According to DFT-r2SCAN, Lu4Ba3O9 (R3) ([1-100] axis strained by +1.5%, remaining dimensions unchanged) has a nearest-neighbor distance averaged over all atoms of 2.281 angstrom, a shortest Ba–neighbor distance in the first coordination shell of 2.703 angstrom and a longest center-to-vertex distance in the Ba coordination polyhedron of 2.779 angstrom.
According to r²SCAN+D3(BJ), CdI2-type silicon disulfide (P-3m1) ([11-20] axis strained by +2.25%, remaining dimensions unchanged) has a nearest-neighbor distance averaged over all atoms of 2.291 angstrom, a shortest S–neighbor distance in the first coordination shell of 2.291 angstrom and a longest center-to-vertex distance in the S coordination polyhedron of 2.323 angstrom.
At the DFT-r2SCAN level, Ta2V2CN (P3m1) (on the lattice of Ta2Nb2CN) shows a nearest-neighbor distance averaged over all atoms of 2.135 angstrom and a mean distance d_avg of the 3 nearest atoms from the V site of 2.096 angstrom.
According to DFT-r2SCAN, AlNiFeTi (F-43m) (+4.5% (001) biaxial strain, out-of-plane dimension fixed) (remark: doubtful) has a nearest-neighbor distance averaged over all atoms of 2.604 angstrom, a shortest Al–neighbor distance in the first coordination shell of 2.604 angstrom and a longest center-to-vertex distance in the Al coordination polyhedron of 2.604 angstrom.
According to DFT-r2SCAN, RhZrSb (F-43m) (+1.5% (110) biaxial strain, out-of-plane dimension fixed) has a nearest-neighbor distance averaged over all atoms of 2.744 angstrom, a shortest Rh–neighbor distance in the first coordination shell of 2.742 angstrom and a longest center-to-vertex distance in the Rh coordination polyhedron of 2.767 angstrom.
At the DFT-PBEsol level, ordered Mg0.5Zn0.5O (R3m) (-1.5% (0001) biaxial strain, out-of-plane dimension fixed) shows a nearest-neighbor distance averaged over all atoms of 1.951 angstrom, a shortest Zn–neighbor distance in the first coordination shell of 1.953 angstrom and a longest center-to-vertex distance in the Zn coordination polyhedron of 1.961 angstrom.
At the DFT-HSE06 level, Zn5S2SeTe2 (Cm) (+2% (001) biaxial strain, out-of-plane dimension fixed) shows a nearest-neighbor distance averaged over all atoms of 2.455 angstrom, a shortest Zn–neighbor distance in the first coordination shell of 2.370 angstrom and a longest center-to-vertex distance in the Zn coordination polyhedron of 2.704 angstrom.
According to DFT-r2SCAN, beta-tin ([100] axis strained by -3.6%, remaining dimensions unchanged) has a nearest-neighbor distance averaged over all atoms of 2.995 angstrom, a shortest Sn–neighbor distance in the first coordination shell of 2.995 angstrom and a longest center-to-vertex distance in the Sn coordination polyhedron of 3.195 angstrom.
According to DFT-r2SCAN, Mn2CuAs2O8 (P-1) (fixed CuZn2As2O8 cell) has a nearest-neighbor distance averaged over all atoms of 1.757 angstrom and a mean distance d_avg of the 5 nearest atoms from the Mn site of 2.096 angstrom.
At the DFT-r2SCAN level, MgSn (P-6m2) (on the lattice of InSn) shows a nearest-neighbor distance averaged over all atoms of 3.322 angstrom and a mean distance d_avg of the 12 nearest atoms from the Mg site of 3.356 angstrom.
According to DFT-r2SCAN, Pd2Nb5Hf (Immm) (+2% (100) biaxial strain, out-of-plane dimension fixed) has a nearest-neighbor distance averaged over all atoms of 2.808 angstrom, a shortest Pd–neighbor distance in the first coordination shell of 2.774 angstrom and a longest center-to-vertex distance in the Pd coordination polyhedron of 3.182 angstrom.
According to DFT-r2SCAN, CdPb2S2Se (Cm) (+3% (001) biaxial strain, out-of-plane dimension fixed) has a nearest-neighbor distance averaged over all atoms of 2.674 angstrom, a shortest Pb–neighbor distance in the first coordination shell of 2.760 angstrom and a longest center-to-vertex distance in the Pb coordination polyhedron of 3.587 angstrom.
According to DFT-r2SCAN, Ga4In3P4As3 (R3m) (fixed In3Al4P4As3 cell) has a nearest-neighbor distance averaged over all atoms of 2.454 angstrom and a mean distance d_avg of the 4 nearest atoms from the Ga site of 2.437 angstrom.
According to DFT-r2SCAN, PtGe2 (platinum digermanide) (Fm-3m) (fixed PtSn2 cell) has a nearest-neighbor distance averaged over all atoms of 2.808 angstrom and a mean distance d_avg of the 4 nearest atoms from the Ge site of 2.808 angstrom.
At the DFT-PBEsol level, Pd3Ba2 (Immm) (fixed Sr2Pd3 cell) shows a nearest-neighbor distance averaged over all atoms of 2.833 angstrom and a mean distance d_avg of the 15 nearest atoms from the Ba site of 3.393 angstrom.
At the DFT-r2SCAN level, Zn3Be2S4Se (I-4m2) (sheared by +3.6% between the [100] and [001] axes) shows a nearest-neighbor distance averaged over all atoms of 2.236 angstrom, a shortest Be–neighbor distance in the first coordination shell of 2.140 angstrom and a longest center-to-vertex distance in the Be coordination polyhedron of 2.267 angstrom.